DFT results

| Crystal | Symmetry | Theory | Mean Bader basin volume (Sr) [Å³] | Mean Bader basin volume (Cu) [Å³] | Mean Bader basin volume (As) [Å³] |
|---|---|---|---|---|---|
| SrCu6As4 (strontium copper arsenide) | I4/mmm, no. 139 | r2SCAN meta-GGA | 17.6 | 13.6 | 21.1 |